Simulation summary

LiCd2GaTe4 [I-42m] | DFT-PBEsol | elastic stiffness constant C44 19.42 GPa | maximum zone-centre phonon frequency ω_max of the modelled cell 315.6 cm^-1 | νH 0.330 | vL (polycrystal) 3.161 km s⁻¹ | shear sound speed (polycrystalline) 1.593 km s⁻¹ | Debye temperature derived from elastic moduli 168.2 K